Calculated properties

Fe5ZrSc4 [No. 123], at 6 GPa by N12 => magnetization M 0.21 μ_B/atom
Ni6MnFe5 [No. 71] by TM => magnetization M 1.62 μ_B/atom